DFT results

Formula  Symmetry  System  Functional  Remark  Electron work function [eV]
CoCu4  -  slab model of the (0001) surface, roughly 10 Å in thickness, corresponding to a {111} face of the cubic parent  MS-B86bl  -  4.8
tetragonal Ag2Al  P4/nmm  (110)-oriented surface, 8.1-Å-thick slab  AM05  -  4.1
SrMg2Ir2  -  slab model of the (100) surface, with a thickness of about 11 Å, orientation given in the ordered crystal's own axes  PBEsol  -  3.8
NbVSb4  Cm  (010) surface, 7.2 Å film  PBEsol  -  4.5
tetragonal ScHfZn2  P4/mmm  (110)-oriented surface, 4.6-Å-thick slab  optB88-vdW  -  3.2
tetragonal Ta4WCr  P4/mmm  (110)-oriented surface, 9.0-Å-thick slab  r²SCAN  -  4.8
Nb2RuTe4  C2/m  (110) surface, 3.5 Å film  PBEsol  -  4.7
InSbSe3  -  neutral Sb vacancy in a sheet, 35-atom cell  r2SCAN+D4  doubtful  5.7
tetragonal PdCu3  I4/mmm  (100)-oriented surface, 3.7-Å-thick slab  BLYP  doubtful: the k-mesh, or the interpolation on it, may be too coarse  4.5
monoclinic RhAs2  P2_1/c  (001)-oriented surface, 11.2-Å-thick slab  PBEsol  -  4.8
TaCoCuAl  F-43m  (110) surface, 10.5 Å film  r²SCAN  -  4.8
CuO2Br  -  slab model of the (11-20) surface, ~9 Å thick, indexed on the ordered crystal's axes, outermost Cu replaced by Ni  HSE06  doubtful  6.2
LaZn3Al  I4mm  (100) surface, 8.6 Å film  MS0  -  3.5
orthorhombic VW2GeSi5  Fmm2  (100)-oriented surface, 9.0-Å-thick slab  HISS  -  4.3
tetragonal ScNb2Si2  P4/mbm  (100)-oriented surface, 10.3-Å-thick slab  r²SCAN  -  3.8
NbMoS4  Cm  sheet, 2 layers  rev-vdW-DF2  -  6.3